{"formula": "gaseous Ru(CO)(tBu-dad)⁺", "case": "doublet, rearranged, cation of: carbonyl(1,4-di-tert-butyl-1,4-diazabutadiene)ruthenium", "xc": "ωB97X-D3(BJ)", "Hirshfeld charge q(Ru) [e]": 0.34, "net Hirshfeld spin population at the Ru site": 0.99}
{"formula": "gaseous Ru(vtms)(CO)4", "case": "name: tetracarbonyl(vinyltrimethylsilane)ruthenium", "xc": "ωB97X-D3(BJ)", "Hirshfeld charge q(Ru) [e]": 0.24, "Hirshfeld charge on the vinyltrimethylsilane ligand [e]": -0.18, "minimum Hirshfeld fragment charge of one carbonyl ligand [e]": -0.06, "most positive Hirshfeld fragment charge of any coordinated CO [e]": 0.03}